As4CrMo (P-6m2), superlattice with 1/1 periodicity by r²SCAN -> theoretical density 6.820 g cm⁻³, mean nearest-neighbour distance 2.435 Å, cell parameter a 3.428 Å, c-axis length 10.71 Å, Cr–neighbour distance averaged over the 6 closest atoms 2.420 Å, Mo–neighbour distance averaged over the 6 closest atoms 2.508 Å
Ta4V2FeRu (P4/mmm), 2 + 2 superlattice by GGA-PBEsol -> theoretical density 13.68 g cm⁻³, mean nearest-neighbour distance 2.677 Å, cell parameter a 3.093 Å, c-axis length 24.93 Å, Fe–neighbour distance averaged over the 8 closest atoms 2.652 Å, Ru–neighbour distance averaged over the 8 closest atoms 2.719 Å
GeIr4Si (Pmc21), superlattice with 1/1 periodicity by r²SCAN -> theoretical density 17.28 g cm⁻³, mean nearest-neighbour distance 2.458 Å, cell parameter a 4.028 Å, b-axis length 7.752 Å, c-axis length 5.352 Å, Si–neighbour distance averaged over the 7 closest atoms 2.481 Å
BaCu2Ge4Sr (Amm2), superlattice with 1/1 periodicity by r²SCAN -> theoretical density 6.145 g cm⁻³, mean nearest-neighbour distance 2.687 Å, cell parameter a 4.221 Å, b-axis length 4.568 Å, c-axis length 18.01 Å, Ba–neighbour distance averaged over the 15 closest atoms 3.436 Å
LaMn2 (Fd-3m) by GGA-PBEsol (remark: not the ground state) -> theoretical density 8.271 g cm⁻³, mean nearest-neighbour distance 2.754 Å, cell parameter a 7.365 Å, La–neighbour distance averaged over the 16 closest atoms 3.087 Å
AsMoP (Pmc21), superlattice with 1/1 periodicity by r²SCAN -> theoretical density 7.021 g cm⁻³, mean nearest-neighbour distance 2.358 Å, cell parameter a 3.218 Å, b-axis length 11.50 Å, c-axis length 5.161 Å, As–neighbour distance averaged over the 4 closest atoms 2.510 Å
Ti2PdIrSiGe (Pm), 1 + 1 superlattice by r²SCAN -> theoretical density 9.159 g cm⁻³, mean nearest-neighbour distance 2.496 Å, cell parameter a 6.344 Å, b-axis length 3.827 Å, c-axis length 7.394 Å, angle between the a and c axes of the conventional cell 90.04 degrees
Zr4CuAs (P4/mcc) by r²SCAN -> theoretical density 7.128 g cm⁻³, mean nearest-neighbour distance 2.781 Å, cell parameter a 6.558 Å, c-axis length 5.453 Å, As–neighbour distance averaged over the 10 closest atoms 2.825 Å